First-principles data

With r²SCAN, we obtain for the N_O–H_i pair in bixbyite In2O3 [Ia-3, No. 206] (spin magnetic moments of 1 and 0 μB in charge states +1 and 0, respectively, metastable in charge state +1) (remark: one charge is never the lowest (negative U); from an extrapolated curve; such barriers missed their lab check, and real ones can be far lower) a Marcus capture barrier (electron capture at charge +1) of 0.25 eV. Calculations on the Au_Si–Li_i pair in Si (net spin moment: 2 μB for charge 0, 1 μB for charge -1) with DD-r2SCAN (remark: the spin is unsure; the carrier changes its orbital on the way; such barriers missed their lab check, and real ones can be far lower) yield a Marcus capture barrier (electron capture at charge 0) of 0.23 eV and a Marcus capture barrier (hole capture at charge -1) of 0.98 eV. With DD-r2SCAN, we obtain for Fe on Si's site in Si2N2O [Cmc21] (net spin 4 μB at charge 0 and 5 μB at charge -1) (remark: such barriers missed their lab check, and real ones can be far lower) a Marcus capture barrier (hole capture at charge -1) of 0.16 eV. With DD-r2SCAN, we obtain for the Mg_Ga–V_Ga pair in GaN (net spin moment: 2 μB for charge +2, 1 μB for charge +1) (remark: the same atoms are lower as another defect; such barriers missed their lab check, and real ones can be far lower) a Marcus capture barrier (electron capture at charge +2) of 1.76 eV and a Marcus capture barrier (hole capture at charge +1) of 0.00 eV. With r²SCAN, we obtain for the C_O–La_Hf pair in baddeleyite-type HfO2 (3-fold Hf-coordinated O site, mean distance 2.08 Å, total magnetic moment 1 μB for q = +2 and 2 μB for q = +1, metastable configuration for q = +2) (remark: it has rearranged away from the named sites; one charge is never the lowest (negative U); such barriers missed their lab check, and real ones can be far lower) a Marcus capture barrier (electron capture at charge +2) of 0.53 eV. With HISS, we obtain for the Ge_Si–V_C pair in 4H-SiC (hexagonal Si site plus cubic (k) C site, M(q = +1) = 1 μ_B, M(q = 0) = 0 μ_B) (remark: a lower electronic state was found; such barriers missed their lab check, and real ones can be far lower) a Marcus capture barrier (electron capture at charge +1) of 0.26 eV, a classical capture barrier from the configuration-coordinate curves (hole capture at charge 0) of 0.75 eV and a Marcus capture barrier (hole capture at charge 0) of 0.60 eV. Calculations on the V_Ge–H_i pair in zinc-blende Si0.5Ge0.5 (ordered alloy, total magnetic moment 1 μB for q = 0 and 0 μB for q = -1) with HSE06 (remark: the same atoms are lower as another defect; the spin is unsure; other motions may carry the capture; from an extrapolated curve; such barriers missed their lab check, and real ones can be far lower) yield a Marcus capture barrier (electron capture at charge 0) of 0.10 eV. Calculations on Ir_Ga in monoclinic Ga2O3 (Ga site, CN = 6 (O), d_avg = 2.00 Å, M = 1 μB (q = +1), 0 μB (q = 0)) with HISS (remark: the host also self-traps holes; such barriers missed their lab check, and real ones can be far lower) yield a Marcus capture barrier (hole capture at charge 0) of 1.11 eV. With r²SCAN, we obtain for Nb_Al in alpha-Al2O3 (net spin moment: 0 μB for charge +2, 1 μB for charge +1) (remark: such barriers missed their lab check, and real ones can be far lower) a Marcus capture barrier (electron capture at charge +2) of 1.98 eV, a classical capture barrier from the configuration-coordinate curves (hole capture at charge +1) of 0.77 eV and a Marcus capture barrier (hole capture at charge +1) of 0.65 eV. Calculations on the N_O–H_i pair in low quartz (SiO2) (spin magnetic moments of 1 and 0 μB in charge states -1 and -2, respectively, metastable in charge state -2) with r²SCAN (remark: one charge is never the lowest (negative U); the pair isn't bound at some charges; one vibration describes it poorly; from an extrapolated curve; such barriers missed their lab check, and real ones can be far lower) yield a Marcus capture barrier (electron capture at charge -1) of 0.24 eV and a Marcus capture barrier (hole capture at charge -2) of 0.67 eV. Calculations on Tc on Ti's site in rutile TiO2 [P42/mnm] (net spin 2 μB at charge -1 and 3 μB at charge -2) with HSE06 (remark: other motions may carry the capture; depends on the cell's size; the host also self-traps holes; from an extrapolated curve; such barriers missed their lab check, and real ones can be far lower) yield a Marcus capture barrier (hole capture at charge -2) of 1.51 eV. With HISS, we obtain for Cu on Zr's site in monoclinic ZrO2 [P21/c] (net spin 1 μB at charge 0 and 0 μB at charge -1) (remark: the spin is unsure; a lower electronic state was found; the host also self-traps holes; such barriers missed their lab check, and real ones can be far lower) a Marcus capture barrier (hole capture at charge -1) of 0.00 eV. Calculations on C_O in MgO (spin magnetic moments of 1 and 2 μB in charge states +3 and +2, respectively, metastable in charge state +3) with r²SCAN (remark: it has rearranged away from the named sites; one charge is never the lowest (negative U); one vibration describes it poorly; from an extrapolated curve; such barriers missed their lab check, and real ones can be far lower) yield a Marcus capture barrier (electron capture at charge +3) of 1.36 eV and a Marcus capture barrier (hole capture at charge +2) of 0.29 eV. With HSE06, we obtain for O_i in AlN (net spin moment: 1 μB for charge +1, 0 μB for charge 0) (remark: the same atoms are lower as another defect; other motions may carry the capture; from an extrapolated curve; such barriers missed their lab check, and real ones can be far lower) a Marcus capture barrier (electron capture at charge +1) of 1.75 eV. With HSE06, we obtain for the Cu_Zn–V_Zn pair in ZnO (net spin moment: 4 μB for charge +1, 3 μB for charge 0) (remark: the spin is unsure; the carrier changes its orbital on the way; such barriers missed their lab check, and real ones can be far lower) a Marcus capture barrier (electron capture at charge +1) of 0.92 eV, a classical capture barrier from the configuration-coordinate curves (hole capture at charge 0) of 0.02 eV and a Marcus capture barrier (hole capture at charge 0) of 0.02 eV.